ordered Al$_{0.25}$In$_{0.75}$Sb (P$\bar{4}$3m, No. 215) by WC (remark: doubtful: it includes the strain energy of another functional's geometry) -> formation energy referenced to the F$\bar{4}$3m phases of AlSb and InSb 7.701 meV per atom
ordered Al$_{0.5}$In$_{0.5}$Sb (P$\bar{4}$m2, No. 115) by PBEsol -> formation energy referenced to the F$\bar{4}$3m phases of AlSb and InSb 7.219 meV per atom
Al3InSb4 (P-43m) by HSEsol (remark: doubtful: it includes the strain energy of another functional's geometry) -> formation energy referenced to the F$\bar{4}$3m phases of AlSb and InSb 4.065 meV per atom